Calculated properties

C20H12Cd3N14S6 (P-1, No. 2), (110) facet, terminated by S (out of CS), with C (out of CS) and CdCN beneath
functional: r2SCAN+rVV10
outer atoms move out from slab middle (S): -0.27 Å

C8H16FeN4Na2O4S2 (P2_1/c, No. 14), (001) facet, terminated by 2 H (out of CH2), with C (out of CH2), H, H, HN, H, H, CO, C, S, HO, N, C, Na2Fe, C, N, HO, S, C, CO, H, H, HN, H, H, CH2, CH2 and H beneath
functional: r2SCAN+rVV10
outer atoms move out from slab middle (H): -0.07 Å

SrMgPt (Pnma), (100) surface, ending in Sr over Mg
functional: DFT-r2SCAN
outer atoms move out from slab middle (Sr): -0.11 Å

CoNiAl2 (P4/mmm, No. 123), (100) facet, terminated by a half layer of Al, with CoNi beneath
functional: DFT-r2SCAN
outer atoms move out from slab middle (Al): -0.16 Å